{"formula": "CrThAsO6", "sg": "P-31c", "case": "temperature: 300", "xc": "Boltzmann equation in r2SCAN+U", "mean phonon Γ/ω at room temperature (r2SCAN+U BTE) [%]": 0.99, "relative contribution of phonon coherences to the lattice thermal conductivity at room temperature (BTE, r2SCAN+U) [%]": 4.01}
{"formula": "rhombohedral InMo(BO3)2", "sg": "R-3", "case": "temperature: 300", "xc": "Boltzmann equation in r2SCAN+U", "mean phonon Γ/ω at room temperature (r2SCAN+U BTE) [%]": 0.78, "relative contribution of phonon coherences to the lattice thermal conductivity at room temperature (BTE, r2SCAN+U) [%]": 1.04}